Compound & Space group & Case & Functional & Density of states within about 0.4 eV of the Fermi level [states/eV per atom] \\
\hline
Ag$_{4}$Al$_{7}$ & P1, #1 & Mg dopant on an Ag site (Mg$_{Ag}$) (site 2 of 4), 1-in-12 replacement & HSE06 & 0.263 \\
Nb$_{3}$Te$_{4}$ & P6$_{3}$/m, #176 & Sc dopant on a Nb site (Sc$_{Nb}$), 16.7% Sc substitution & WC & 0.497 \\